Computed values

[PBEsol] SiO₂(101) (α-cristobalite, 4.9 single silanols/nm²), band of the bend of OH bonded to Si (the 3rd highest in wavenumber of 3 such; one mode per cell) at the reacting site after the step O-H* + SiMe2(NMe2)2 → O-SiMe2(NMe2)* + HNMe2, in-plane cell area of 1.6 nm² (remark: not checked against measurements; the product may have lower forms; rough, from few k-points): in-plane IR intensity per cell (x + y) = 42 km/mol
[PBEsol] hydrogen-terminated Si(001) 2×1 surface, band of the bend of SiH bonded to three Si (the higher in wavenumber of 2 such; one mode per cell) at the reacting site after the step BH3(g) + H* → BH2* + H2(g) (at a surface Ge atom next to Si), in-plane cell area of 2.4 nm² (remark: not checked against measurements; the product may have lower forms): IR intensity per cell with the field normal to the surface = 0.5 km/mol